DFT results

Compound	Symmetry	Case	Theory	Remark	Energy relative to the parallel start [meV per Fe atom]
FeCuAl	P4/nmm, tetragonal	spins up-up-down-down	PBEsol	doubtful	134.1
langasite-type Sr3Fe3Si2NbO14	-	spins up-up-down	PBEsol+U	-	-34.19
FeRhPd2	P4/mmm	spins 120° spiral	PBEsol	doubtful	49.63
FePdSb	P4/nmm	spins 90° spiral	HSE12	doubtful	145.3
FeGa2Al6	P-62m, hexagonal	spins 120° spiral	LDA	doubtful: it includes the strain energy of another functional's geometry	-1.679
BaFeO2H	P4/mmm, tetragonal	spins 120° spiral	PBEsol	doubtful	-75.65
Fe2Ir3	C2/m, monoclinic	spins 120° spiral	r2SCAN	doubtful	51.28
TiFe2In	P4/mmm	spins up-up-down-down	TM	doubtful: it includes the strain energy of another functional's geometry	1.183
NaFeH3	P6_3/mmc, hexagonal	spins up-down-up-down	r2SCAN	doubtful: the run may have ended in a false, metastable or unconverged electronic or spin state	-12.46
CuFeCoSnGe	Pmma	spins up-down-up-down	r2SCAN	doubtful	38.40
FePb	P6/mmm, hexagonal	spins up-up-down	r2SCAN	doubtful	255.8